First-principles data

HSE06 ΔSCF on r2SCAN+rVV10 geometries run on bare (0001) face of beta-Si3N4, C atom (in C5H5Mg; bonded to H and 2 C, and to Si of the surface; one of 2 alike) of reacted MgCp2 (split into C5H5Mg (on N and Si) and C5H5 (on Si)), adsorbed at a surface density of 0.67 × 10¹⁴ per cm² (remark: not checked against measurements; the surface is metastable, as it has a lower form; other products may be lower) finished: C 1s XPS chemical shift vs. C bonded to H, 2 C and Mg in gaseous Cp2Mg = 0.18 eV
rev-vdW-DF2 run on reaction Hf(CH3)(NH3)Cp2* → Hf(CH3)(NH2)Cp2* + H* on Hf/N-terminated HfN(100) (remark: this method missed its lab check) finished: reaction barrier measured from the adsorbed reactant = 0.53 eV